First-principles data

When monoclinic NaICl4 [C2/c, monoclinic] is calculated with r²SCAN+rVV10 (remark: elastically unstable), the 44 component of the elastic stiffness tensor in Voigt notation is 1.4 GPa, the 55 component of the elastic stiffness tensor in Voigt notation is 3.0 GPa, the 66 component of the elastic stiffness tensor in Voigt notation is -1.0 GPa, the 15 component of the elastic stiffness tensor in Voigt notation is 2.3 GPa, the 25 component of the elastic stiffness tensor in Voigt notation is -1.8 GPa and the 35 component of the elastic stiffness tensor in Voigt notation is -0.3 GPa.